Calculated properties

Within DFT (r2SCAN), Mg3HgZn2Te6 (P3m1) is found to have a hole mass (harmonic mean over directions) of 0.293 m_e. Within HSE06+D3(BJ), LaY3TeSe3At4 (Cm) is found to have a hole mass (harmonic mean over directions) of 0.456 m_e and an energy of mixing from La4TeSe3At4 and Y4TeSe3At4 in the Cm structure of 2.278 meV/atom. AgYPbS<sub>2</sub>Se (Cmcm, No. 63) was studied in DFT (r2SCAN), where its hole mass (harmonic mean over directions) equals 2.111 m_e. CsKSe (R-3m) was studied in DFT (r2SCAN) (remark: doubtful), where its hole mass (harmonic mean over directions) equals 3.437 m_e.